Computed values

* Fe2LuSi2(1 0 0) surface (space group I4/mmm), 7.7 Å thick: HSE12s computed band gap 0.00 eV
* Ni3Mn(1 0 0) surface (space group I4/mmm), 3.5 Å thick: HSE06 computed band gap 0.00 eV; vs experiment: bulk Ni3Mn (ordered fcc, Pm-3m): band gap 0 eV (metallic, no gap)
* InAgCdMgS4 (space group Cm): WC computed band gap 0.36 eV
* VZnLa2O6(11-20) surface (space group R-3), 5.6 Å thick: HSE12 computed band gap 3.96 eV
* ZrPdGe (space group P21/m): r²SCAN computed band gap 0.00 eV
* NiPtCo4(1 1 0) surface (space group Pmm2), 4.1 Å thick: HSE06 computed band gap 0.00 eV
* MoTa3 (space group Fm-3m): r²SCAN computed band gap 0.00 eV
* Pb4STe3 (space group C2/m), (100) surface, 21.8 Å film: LDA computed band gap 0.56 eV